r²SCAN+rVV10 gives a polar o-phase (Pca21) Hf<sub>0.5</sub>Zr<sub>0.5</sub>O<sub>2</sub> (001) film with 6 layers of metal ions and vacuum on both sides (polar axis c, Hf and Zr in alternate planes, with 1 HCl taken up on each face per 26 Å² cell, faces named by its polarization as cut) (remark: not checked against measurements; the film left that phase as it relaxed, and what it became depends on the search) a half the slab's total excess 2D stress along the 5.04 Å lattice vector (tensile positive) of -9.51 N/m, a surface excess stress per side of the slab, at right angles to the 5.04 Å cell axis (negative if compressive) of -5.21 N/m and an absolute excess shear stress per surface along the 5.04 Å lattice vector of 0.02 N/m.